First-principles data

## Y5SiSe4 [I4/m], (100) surface, film thickness 13.6 Å
MACE-MPA-0 (machine-learned potential) results
surface formation energy: 0.9 J/m^2

## Co2PdNi [P-6m2]
EAM (force field) results
Hill-averaged shear modulus GH: 60.69 GPa
polycrystalline Young's modulus (Hill): 163.0 GPa
c11: 254.3 GPa
c12: 145.9 GPa
c13: 115.2 GPa
c33: 294.1 GPa

## Ni7Ge4 (nickel germanide) [P-6m2], neutral nickel-on-germanium antisite defect (Ni_Ge) (10-fold site), supercell size: 33 atoms
LDA results
density of states N(E) averaged over approximately EF ± 0.4 eV: 0.613 states/eV per atom

## KScO2 [P63/mmc]
MACE-MPA-0 (machine-learned potential) results
E_f: -2.9 eV atom⁻¹